Simulation summary

compound & symmetry & system & functional & result \\
\hline
GaAl4Sb5 & Imm2 & -0.75% biaxial strain in the (100) plane & PBEsol & lattice constant a 4.382 Å; lattice constant b 21.61 Å; lattice constant c 6.104 Å; density 4.519 g/cm³; mean distance to the nearest neighbour 2.651 Å; shortest distance from Ga to its first shell of neighbours 2.638 Å \\
TaSi & No. 194 & - & LDA & lattice constant a 4.338 Å; lattice constant c 4.926 Å; density 8.649 g/cm³; mean distance to the nearest neighbour 2.463 Å; shortest distance from Si to its first shell of neighbours 2.463 Å; longest distance from Si to its first shell of neighbours 2.504 Å \\